{"formula": "Cs2MnV4O13", "sg": "No. 107", "xc": "PBE+U", "net magnetic moment [μB per atom]": 0.15}
{"formula": "Co3NiSb2As6", "sg": "No. 10", "xc": "PBE", "net magnetic moment [μB per atom]": 0.00}
{"formula": "AlBiFe2O6", "sg": "No. 146", "case": "keeping the ScBiFe2O6 lattice", "xc": "PBEsol", "net magnetic moment [μB per atom]": 0.60}
{"formula": "Co2PdPtNi2", "sg": "No. 156", "case": "uniaxial [0001] strain of -0.8%", "xc": "PBEsol", "net magnetic moment [μB per atom]": 0.92}
{"formula": "Mn2SbBi", "sg": "No. 187", "xc": "PBE", "net magnetic moment [μB per atom]": 1.69}
{"formula": "BaSrRu2O6", "sg": "No. 44", "case": "+1% isotropic strain within the (001) plane", "xc": "AM05", "net magnetic moment [μB per atom]": 0.35}
{"formula": "K2CuFeF6", "sg": "P4/mmm", "xc": "MS2", "net magnetic moment [μB per atom]": 0.16}
{"formula": "NaCl-type TmN", "case": "+2.4% shear, axes [001] and [110]", "xc": "PBE", "net magnetic moment [μB per atom]": 0.95}